Calculations on Pd2AsSe in P-6m2 with r2SCAN+rVV10 yield a volume of 17.8 Å³/atom.
Calculations on orthorhombic HgLa3O in Imma with r2SCAN yield a volume of 25.9 Å³/atom.
With r2SCAN, we obtain for tetragonal Pd12ZrLa3 in P4/mmm a volume of 17.9 Å³/atom.
Calculations on orthorhombic ZnCd2Se2S in Imm2 with r2SCAN+rVV10 yield a volume of 25.1 Å³/atom.